adsorbate-free W(100), one impact of a neutral 25 eV He atom, incident along the normal, on a line that passes 0.70 Å from W at the top and 1.64 Å from W 1.5 Å below the top, slab at 0 K
functional: r2SCAN molecular dynamics
remark: not checked against measurements; one trajectory, not a mean
kinetic energy of the scattered He: 23.93 eV
E_out/E_in for reflected He: 95.7 %
polar exit angle θ_f of scattered He, measured from the normal: 47 °
deflection angle of the reflected He from its incoming direction: 133 °

the reaction CH3N(CH3)CHO* → CH3N(CH3)CO* + H* on Cu(111)
functional: rev-vdW-DF2
C-H bond length in the transition state (breaking bond): 1.57 Å
absolute value of the transition-state imaginary frequency, frozen slab: 947 cm^-1
q_ads(TS), net Bader charge: -0.29 e
zero-point vibrational energy correction to the forward reaction barrier: -0.20 eV